DFT results

Crystal	Symmetry	System	Functional	Result
tetragonal silver mercury gallium selenide AgHg2GaSe4	I-42m	-	r2SCAN+rVV10	energy of formation -0.37 eV per atom
monoclinic rubidium silver hafnium telluride RbAgHfTe3	P21/m	-	DFT-HSE06	calculated band gap 0.83 eV
pyrite-type CdSe2	-	-	r2SCAN+rVV10	volume 24.4 Å³ per atom
rhombohedral vanadium ruthenium silicide V3Ru4Si	R-3m	-	DFT-r2SCAN	largest atomic moment 0.91 μB; magnetisation 0.19 T; size of the spin polarisation at Fermi level 56 %; lead of parallel spins over the best other order 13 meV per magnetic atom
trigonal zinc vanadium tungsten nitride Zn17VW18N36	P-3m1	-	DFT-r2SCAN	energy of formation -0.43 eV per atom
Ti3Co20B6	Fm-3m	(110) surface	DFT-r2SCAN	surface energy 2.77 J/m²
tetragonal calcium vanadium tin oxide Ca47VSn16O16	I4/mmm	-	DFT-r2SCAN	bulk modulus 61 GPa
trigonal ordered Zr0.25Ti0.75As	P3m1	-	DFT-r2SCAN	density 6.14 g/cm³; energy above competing phases 9 meV/atom; cohesive energy 5.02 eV/atom; states at Fermi level 0.44 per eV per atom
monoclinic LuAg4Ir3S8O32	C2/m	-	DFT-HSE06	net moment 0.00 μB per atom
tetragonal aluminum titanium nitride AlTiN2	P4/mmm	-	DFT-r2SCAN	bulk modulus 279 GPa
orthorhombic Zr2HgIn3 intermetallic	Cmmm	(151) face	DFT-r2SCAN	work function 4.07 eV
cubic ordered W0.125Mo0.875F6	Im-3m	-	HSE06+D3	calculated band gap 6.28 eV
orthorhombic bismuth magnesium oxide Bi2MgO5	Pbca	-	G0W0 with spin-orbit coupling	calculated band gap 2.01 eV
K2Ni2C12O12·2H2O	P21/c	-	DFT-r2SCAN	volume 10.5 Å³ per atom
cubic molybdenum zinc boride Mo3Zn3B	Fd-3m	-	DFT-r2SCAN	volume 13.4 Å³ per atom
PrCuSb2	P4/nmm	-	r2SCAN+rVV10	volume 24.1 Å³ per atom